[PBE0-D3(BJ)//ωB97X-D3(BJ)] gas-phase dissociative electron attachment e⁻ + AlMe3(thf) → AlMe2(thf) + CH3⁻, thf: tetrahydrofuran (remark: not checked against measurements): 0 K thermochemical threshold energy = 3.59 eV
[LAK on r2SCAN geometries] amorphous indium gallium zinc oxide with an atomic ratio of In:Ga:Zn = 1:1:4, Zn atom (bonded to 5 O; 3.76 Å from the defect) at an O vacancy holding one H (charge +1; as H on metal; the missing O was bonded to 2 Ga and 1 Zn; nearest metals Zn at 1.9 Å, Ga at 1.9 Å, Ga at 1.9 Å, Ga at 3.2 Å and Ga at 3.4 Å) (remark: such values missed their lab check; a learned potential made the glass): ⁶⁷Zn quadrupole coupling constant (C_Q) = 15.2 MHz
[DFT-HSE06] 3C-SiC in F-43m, F on C's site, 3C polytype, charge +2, spin 1/2, about C3v symmetry, nucleus: F with 1 Si at 1.82 Å, part of the defect, 2.35 Å from the atom with the most spin (remark: probably depends on the cell's size): net spin within the atom's Voronoi cell = 0.049 electrons, integrated s spin density inside the atomic PAW sphere = 0.011 electrons, N_p↑ − N_p↓ in the atom's PAW sphere = -0.004 electrons
[r2SCAN+rVV10] hydroxylated α-Al2O3(0001) surface (15.3 bridging OH nm⁻²), reaction O-H* + O-SiH2(NEt2)* → (O)2SiH2* + HNEt2 (later ligand exchange; following O-H* + SiH2(NEt2)2 → O-SiH2(NEt2)* + HNEt2; the grafted Si is bonded to one O of the surface), 1.37 nm² cell: Bader atomic charge Q(H) of the reacting atom in the transition-state structure = 0.58 e, Bader atomic charge Q(Si) of the reacting atom in the transition-state structure = 3.09 e, Bader atomic charge Q(N) of the reacting atom in the transition-state structure = -1.35 e
[RPBE//rev-vdW-DF2] the reaction Al(CH3)2BrCl* + TiBr3* → Ti(CH3)Br3* + Al(CH3)BrCl* on Al-terminated Al3Ti(110) (remark: this method puts whole depositions too far uphill; the program warned about an electronic state): Δ_rE for separately adsorbed species = -0.21 eV
[DFT-HSE06] defect complex of an oxygen vacancy and an added hydrogen atom near the a-SiO2/a-InGaZnO4 heterointerface, 0.8 Å into the amorphous InGaZnO4 from interface 1 (remark: one site in one model; the passivant doesn't stay bonded at the defect; not checked against measurements): hydrogen binding energy (positive when bound, relative to the free atom) for a charge-conserving reaction at q = +1 = 4.13 eV
[PBE0-D3(BJ) on r2SCAN+rVV10 geometries] Si36N22C28H54 model of a-SiCN:H at 39 at% H, reaction Si-C + NH3 → Si-NH2 + H-C of one molecule with one Si-C bond, at one 1.92 Å bond picked for a low transition state, with the attacked Si bonded to 2 N and 2 C, and the leaving C to 1 H and 3 Si at angles of 93°, 102° and 146° to the bond (remark: the same calculation in r2SCAN+rVV10 missed its lab check on reaction energies; the glass is a bond-switching model): energy of reaction from the separated gas molecule and glass, negative when energetically favored = -0.63 eV
[rev-vdW-DF2//r2SCAN+rVV10] amorphous Si3N4 with 4.3 NH2 and 4.3 NH per 100 Å² of surface, reaction B2H6 → B2H6* (in which its B-H bond parts), 1.16 nm² cell (remark: r2SCAN+rVV10 missed its lab check on barriers; its edge-sharing tetrahedra may be unusually reactive; one patch of a glass that a learned potential made; the slab has a lower form): energy barrier with respect to the adsorbed state = 0.10 eV, transition-state level, with the zero of energy at the separated reactants = -0.28 eV
[rev-vdW-DF2] Sn(NMe2)4 adsorbed on TiN(111), with a full layer of O in the places of the next N, coverage 1.08 per nm², intact (remark: an idealized termination; a bond of the surface opens): closest bonding distance of adsorbate N to surface Ti = 2.29 Å
[RPBE ΔSCF on r2SCAN+rVV10 geometries] bare RuAl (110) substrate, surface Al atom (bonded to 6 Ru and 4 Al, and to B of the adsorbate; level with the adsorbate-free surface's top heavy atom) beside intact adsorbed BH3, coverage 1.00 per nm² (remark: its lab check passed, but had no case like this; partly dissociated, with a bond stretched by over 18%): Al 2p3/2 CLS relative to the substrate component = 0.28 eV
[r2SCAN + Landauer transport] [1-10] asymmetric tilt boundary Σ9(5 5 11)/(1 1 13) of fcc Al (remark: this method missed its lab check; may depend on the cell's size): area-specific resistance = 0.326 fΩ m², mean electron reflection probability for incidence from the (5 5 11) grain = 31.3 %, mean electron reflection probability for incidence from the (1 1 13) grain = 32.6 %, G/A (Landauer) = 0.9809 ×10¹⁵ S/m²
[ωB97M-V//ωB97X-D3(BJ)] the gas-phase dissociative ionization e⁻ + WCl5(NHMe2) → WCl4(NHMe2) + Cl⁺ + 2 e⁻ (remark: not checked against measurements): 0 K thermochemical threshold energy = 15.57 eV
[r2SCAN+rVV10] H-covered Si(001)-2×1, reaction BCl3(g) + H* → BCl2* + HCl(g) (exchange with a surface group; the two bonds swap partners) at a surface Ge atom next to Ge, 2.36 nm² cell (remark: not checked against measurements): ΔE_ads before reaction (negative if bound) = -0.26 eV, energy change on going from the separated reactants to the separated products = 0.53 eV, reaction energy from separated reactants to adsorbed products, before desorption = 0.38 eV, desorption energy of the gaseous product = 0.16 eV
[transition-state theory on PBE0-D3(BJ)] gas-phase reaction GeMe3(NiPr2) → GeHMe3 + iPrN=CMe2 (remark: not checked against measurements): log10 of the HPL rate constant k∞ in s⁻¹ at 200 °C = -18.5, log10 of the HPL rate constant k∞ in s⁻¹ at 300 °C = -12.9, log10 of the HPL rate constant k∞ in s⁻¹ at 400 °C = -9.0
[DD-RSH-CAM] ceria (CeO2), Na_Ce (remark: r2SCAN misplaces the host's 4f levels): ε(+/0) − E_v = 1.13 eV, E_c − ε(+/0) = 4.01 eV, ε(0/3-) − E_v = 2.00 eV, E_c − ε(0/3-) = 3.14 eV
[ωB97M-V//ωB97X-D3(BJ)] gas-phase ion-pair formation e⁻ + CuCp(N2) → Cu(N2)⁺ + Cp⁻ + e⁻ (remark: not checked against measurements): 0 K thermochemical threshold energy = 8.22 eV
[harmonic transition-state theory on RPBE//rev-vdW-DF2] dissociation of adsorbed CHNH2 into adsorbed CHNH and H on Ni/Si-terminated NiSi(010) (b < a < c setting): log10(k_f/s⁻¹) at 200 °C = 5.1, log10(k_f/s⁻¹) at 300 °C = 6.5, log10(k_f/s⁻¹) at 400 °C = 7.5, 300 °C reverse rate constant per site at unit coverages, log10(k/s⁻¹) = 3.9
[PBEsol ΔSCF on r2SCAN+rVV10 geometries] bare a-InGaZnO4, surface Zn atom (bonded to 3 O, and to I of the adsorbate; 0.9 Å below the adsorbate-free surface's top heavy atom; one of 3 alike) beside reacted SiH2I2 (split into H2ISi (on O) and I (on Zn)), coverage 0.86 per nm² (remark: its lab check passed, but had no case like this; one small patch, and a learned potential made the glass; its calibration, in a metal, may not carry over; other products may be lower): Zn 2p3/2 binding energy (referenced to the vacuum level of the adsorbate-free surface, calibrated to one measured line) = 1027.81 eV
[HSE06 on r2SCAN geometries] silicon (Si) in #227, 90° Shockley partial dislocation with an B interstitial, Burgers vector 1/6⟨112⟩, line along ⟨110⟩, glide plane (111), core structure: glide set, with the double-period reconstruction, one defect per 15.4 Å of line (remark: not checked against measurements): thermodynamically stable defect charge state at the core, midgap Fermi level = 0.00 e, stable q (bulk site, E_F − E_V = E_g/2) = 1 e, core-site defect level (+1/0) above bulk E_v = 0.12 eV, core-site defect level (0/-1) above bulk E_v = 0.76 eV, charge transition level ε(+1/-1) in the bulk, relative to the VBM = 0.89 eV
[PBEsol on HSE06 geometries] SiO2-on-silicon system with (111) substrate orientation, interstitial H (charge -1; 0.5 Å into the amorphous SiO2 from the interface; nearest its centre are H at 0.0 Å, Si at 1.5 Å and O at 2.3 Å) in a stack (remark: atoms' shifts narrowly missed their lab check; one small model of the interface): defect-induced initial-state Si 2p core-level shift for one atom 1.5 Å from the defect center = -0.88 eV, defect-induced initial-state O 1s core-level shift for one atom 2.3 Å from the defect center = -0.91 eV, defect-induced initial-state Si 2p core-level shift for one atom 2.6 Å from the defect center = -0.76 eV, defect-induced chemical shift of the oxygen 1s binding energy (initial state, one atom, lower-valued of 2 environments at 2.7 Å from the defect centre) = -0.39 eV, change in O 1s binding energy on introducing the defect (initial-state model, single atom, higher in value of 2 kinds of site 2.7 Å from the defect centre) = -0.32 eV, defect-induced initial-state O 1s core-level shift for one atom 2.8 Å from the defect center = -0.42 eV
[rev-vdW-DF2] MoOCl2 adsorbed on Si-terminated hexagonal MoSi2(10-11): shortest interfacial Mo–Si bond, adsorbate Mo to surface Si = 2.41 Å, d_min(Mo_ads-Mo_surf) = 2.56 Å, shortest interfacial Cl–Si bond, adsorbate Cl to surface Si = 2.28 Å, shortest interfacial O–Si bond, adsorbate O to surface Si = 1.72 Å, shortest interfacial O–Mo bond, adsorbate O to surface Mo = 2.15 Å, maximum Mo-Cl bond length within the adsorbate = 2.60 Å
[scalar-relativistic r2SCAN] isolated neutral Ti–Te atom pair, lowest electronic state found, spin-unrestricted: 2M_S at R = 0.7 Å = 0.00, 2M_S at R = 0.8 Å = 0.00, 2M_S at R = 0.9 Å = 0.00, 2M_S at R = 1 Å = 0.00, 2M_S at R = 1.1 Å = 4, 2M_S at R = 1.2 Å = 4
[DFT-r2SCAN] ordered Sc0.125Al0.875N in #8, Be_Sc, an ordered alloy: no. of unpaired e⁻ (charge 0) = 1, no. of unpaired e⁻ (charge -1) = 0.0
[PBEsol + non-self-consistent spin-orbit coupling on rescaled r2SCAN geometries] PtSi in Pnma, free-standing 0.56 nm thick (100) film, 8 atomic layers, both faces Si-terminated and cut 0.96 Å above the next Pt layer, 300 K, current along [001] (remark: not checked against measurements): ballistic conductance per unit width for a Fermi level shift of -0.2 eV = 4.76 G₀/nm, ballistic conductance per unit width for a Fermi level shift of -0.1 eV = 4.08 G₀/nm, ballistic conductance per unit width for a Fermi level shift of +0.1 eV = 2.84 G₀/nm, ballistic conductance per unit width for a Fermi level shift of +0.2 eV = 2.29 G₀/nm
[ωB97M-V//ωB97X-D3(BJ)] gas-phase dissociation BCl2(OEt)⁻ → BCl2 + OEt⁻ (remark: not checked against measurements; the ion is at best metastable; a dipole-bound anion wouldn't show in this basis): dissociation energy D_0 = 3.90 eV
[CCSD(T)//ωB97X-D3(BJ)] reaction AlH2(NH3)(g) + e⁻ → AlH(NH3)⁺(g) + H⁻(g) + e⁻ (remark: not checked against measurements): 0 K thermochemical threshold energy = 8.37 eV
[DFT-PBEsol] polar Pca2₁ phase of HfO2 with 3.12 cat.% Mg and compensating vacancies on 1.56% of O sites, clamped to the polar phase's (001) plane at +1% biaxial strain, in its own lowest orientation, one quasi-random Hf31MgO63 cell (remark: not checked against measurements): energy relative to the polar orthorhombic Pca2_1 film = -5.5 meV per formula unit
[RPBE//rev-vdW-DF2] IrCl on the silicon-terminated IrSi(011) surface, Miller index referred to axes b < a < c (remark: the same calculation in rev-vdW-DF2 missed its lab check): ΔE_f (vs. Ir(s), HCl(g), H2(g)) = 0.00 eV
[r2SCAN+rVV10//rev-vdW-DF2] CH3N on Si-terminated HfSi(210) (b < c < a setting) (remark: the same calculation in rev-vdW-DF2 missed its lab check): formation energy relative to CH4(g), NH3(g) and H2(g) = -0.14 eV
[PBE0-D3(BJ)//ωB97X-D3(BJ)] gas-phase dissociation GeH2(NMe3) → GeH2 + NMe3 (remark: not checked against measurements): 0 K bond dissociation energy = 1.21 eV
[transition-state theory on optB88-vdW//r2SCAN+rVV10] OH-terminated amorphous HfO2 (6.7 OH nm⁻²), reaction O-H* + Mo(C6H6)2 → O-Mo(C6H6)(C6H6·H)*, 1.19 nm² cell, gas at 10 Pa (remark: r2SCAN+rVV10 missed its lab check on sticking probabilities; a lower path may exist; a structure isn't fully relaxed; one patch of a glass that a learned potential made; the product can fall back, so it assumes a further step that takes 1 s; with estimated vibrations): log10 of the net rate per site in s⁻¹ at 150 °C, ignoring competing reactions = -10.8, log10 of the net rate per site in s⁻¹ at 250 °C, ignoring competing reactions = -10.3, log10 of the net rate per site in s⁻¹ at 350 °C, ignoring competing reactions = -10.7, log10 of the net rate per site in s⁻¹ at 450 °C, ignoring competing reactions = -11.0
[transition-state theory on r2SCAN+rVV10] pristine Pt(111), reaction MoCl5 → MoCl4* + Cl* at a full inhibitor layer of acetylacetone (enol) (bound by Hacac → C5H7O2* + ½ H2; 2.4 per nm²), less one molecule per cell,, 1.67 nm² cell, gas at 10 Pa (remark: not checked against measurements; with estimated vibrations): Arrhenius activation energy referenced to the adsorbed state at 400 °C = 0.39 eV, log₁₀ of the Arrhenius prefactor for the surface reaction starting from the adsorbed state, in s⁻¹, at 400 °C = 13.2, log10(k/s⁻¹) from the adsorbed state at 400 °C = 10.3, log k_b (base 10, backward reaction, s⁻¹) at 400 °C = 10.5, base-10 logarithm of the per-site forward rate in s⁻¹ at 400 °C, assuming no reverse reaction = 4.1